Simulation summary

formula  case  theory  greatest distance of the primary recoil atom from its original site for an initial kinetic energy of 6.91 eV [Å]  greatest distance of the primary recoil atom from its original site for an initial kinetic energy of 9.95 eV [Å]  greatest distance of the primary recoil atom from its original site for an initial kinetic energy of 11.9 eV [Å]  greatest distance of the primary recoil atom from its original site for an initial kinetic energy of 14.3 eV [Å]  greatest distance of the primary recoil atom from its original site for an initial kinetic energy of 17.2 eV [Å]  greatest distance of the primary recoil atom from its original site for an initial kinetic energy of 20.6 eV [Å]
tungsten disulfide  S recoil, 2H phase, PKA bonded to 3 W atoms, 150-atom cell at 0 K, r2SCAN+rVV10 lattice constants, PKA launched ~3° off [10-10] and 65° from the vector to a bonded neighbour, aimed 1.4 Å wide of the W atom 3.7 Å in front  r²SCAN molecular dynamics  1.36  1.96  2.48  3.04  4.21  4.62